Task: estimate the PET-MAD-S 1.6 (machine-learned potential) result for intermetallic InZrAg [P6_3/mmc] (remark: without LO-TO splitting).
Answer: highest phonon wavenumber at q = 0 (without LO–TO splitting) 185 1/cm

Task: estimate the r2SCAN meta-GGA result for CrB-type TiB.
Answer: bulk elastic modulus 214 GPa

Task: estimate the r2SCAN+D3(BJ) result for Ti3TeSe5 [P31m].
Answer: calculated bandgap energy 0.00 eV

Task: estimate the r2SCAN meta-GGA result for TaBiV2O10 (tantalum bismuth vanadium oxide) [Amm2].
Answer: V/N 15.8 Å^3/atom

Task: estimate the PET-OMat-S (machine-learned potential) result for intermetallic Pt2AgCu5 [P4/mmm] (remark: without LO-TO splitting).
Answer: highest phonon wavenumber at q = 0 (without LO–TO splitting) 216 1/cm

Task: estimate the r2SCAN meta-GGA result for CdZn5S4Se2 [P3m1] (remark: without LO-TO splitting).
Answer: highest phonon wavenumber at q = 0 (without LO–TO splitting) 335 1/cm

Q: What does HSE06 hybrid DFT give for HgZn3SeTe3 [Pmm2] (remark: without LO-TO splitting)?
A: The highest phonon wavenumber at q = 0 (without LO–TO splitting) is 192 1/cm.

Q: What does modified Tersoff (force field) give for hexagonal diamond Si (+1% uniaxial strain along [0001])?
A: The minimum optical phonon frequency ω_min at the Γ point (imaginary modes negative) is 186.8 1/cm.